DFT results

Compound; Symmetry; Case; Theory; Remark; Result
BaCaSb; I4/mmm, No. 139; -; r2SCAN+rVV10; -; calculated VBM–CBM gap 0.00 eV
Ca2HgN; Cmcm, No. 63; -; r²SCAN; -; formation energy per atom -0.83 eV atom⁻¹
KCuS; P63/mmc; -; r2SCAN+rVV10 with independent particles and HSE06's gap, at long wavelengths; -; "independent-particle birefringence Δn in the long-wavelength limit 0.387; index of refraction n(λ → ∞) at the independent-particle level 2.27"
RaSrAs2; P-62m; start: r²SCAN; G0W0 from r2SCAN; -; "smallest direct quasiparticle gap from G0W0 on top of r2SCAN 1.35 eV; offset of the smallest direct gap above the band gap in G0W0 starting from r2SCAN 0.18 eV"
Ba2MoO5; P4mm, No. 99; -; HSE06; -; calculated minimum direct band gap 4.12 eV
Pd2B; I41/amd, No. 141; -; GGA-PBEsol; -; magnetic moment per atom 0.00 Bohr magnetons per atom
Li2GeO3; Cmc21, No. 36; -; r²SCAN; without LO-TO splitting; highest-frequency Γ mode without LO–TO splitting 810 cm-1
Nd2TiO2S3; C2/m; -; r²SCAN; 4f moments left out; magnetic moment per atom 0.00 Bohr magnetons per atom
HfSiS; P4/nmm, No. 129; -; r2SCAN+rVV10; -; magnetic moment per atom 0.00 Bohr magnetons per atom
LiCdSb; Pnma, No. 62; -; r2SCAN+rVV10; -; formation energy per atom -0.38 eV atom⁻¹
RbCrSCl; P4/nmm, No. 129; -; r2SCAN+rVV10; -; "ρ_calc 3.33 g/cc; E_compound − E_competing phases 76 meV/atom; E_coh 3.76 eV atom⁻¹"
Ba3GaN3; P63/m, No. 176; -; r²SCAN; -; V/N 22.9 Å^3/atom